Compound & Symmetry & System & Theory & WF [eV] \\
\hline
(110) Ag$_{4}$Ca$_{5}$Zn surface & #123 & 5.2 Å thick & r²SCAN & 2.72 \\